Simulation summary

According to rev-vdW-DF2, the band of the antisymmetric N-H stretch of NH2 bonded to Si (one mode per cell) at the reacting site after the step N-H* + MoF6 → N-MoF5* + HF on β-Si$_3$N$_4$(0001) (NH$_2$: 6.0 nm⁻², NH: 6.0 nm⁻²) (computational cell 1.5 nm² in area) (remark: the product may have lower forms) has a mean length of the bonds involved in the stretch of 1.022 Å.

At the r2SCAN+rVV10 level, the band of the symmetric N-H stretch of weakly hydrogen-bonded NH2 bonded to Si (the lower in wavenumber of 2 such; 4 modes per cell) at the reacting site before the step N-H* + HfCl4 → N-HfCl3* + HCl on low-cristobalite SiO$_2$(101) (NH$_2$ coverage: 4.9 nm⁻²) (computational cell 1.6 nm² in area) (remark: one of several forms of this termination) shows a mean length of the bonds involved in the stretch of 1.018 Å, a bond-parallel Cartesian force constant k$_∥$ between the two bonded atoms of 40.0 eV/Å² and a d(H···N) of 2.44 Å.